Simulation summary

BaZn3Al4 (space group P4/mmm) by GGA-PBEsol -> near-Fermi-level density of states (DOS, window half-width ≈ 0.2 eV) 0.354 states/eV per atom, Hill shear modulus 39.22 GPa, Hill-averaged Young's modulus 97.76 GPa, stiffness matrix element C11 109.5 GPa, stiffness matrix element C12 40.17 GPa, stiffness matrix element C13 38.99 GPa
TiSe (space group P-6m2) by GGA-PBEsol -> near-Fermi-level density of states (DOS, window half-width ≈ 0.2 eV) 0.212 states/eV per atom, ⟨v$_{F}$⟩ 2.310 10⁵ m/s
trigonal Ge$_{2}$Ir$_{2}$MgY (space group P-3m1, trigonal) by BLYP -> near-Fermi-level density of states (DOS, window half-width ≈ 0.2 eV) 0.465 states/eV per atom
LaCdGa2Al (space group I-4m2) by r²SCAN -> near-Fermi-level density of states (DOS, window half-width ≈ 0.2 eV) 0.392 states/eV per atom, isotropically averaged Drude plasma energy 3.528 eV, in-plane Drude plasma frequency 3.430 eV, Drude ħω_p (c-axis component) 3.716 eV, directionally averaged resistivity–mean free path product 22.16 10⁻¹⁶ Ω m², basal-plane ρλ 23.94 10⁻¹⁶ Ω m²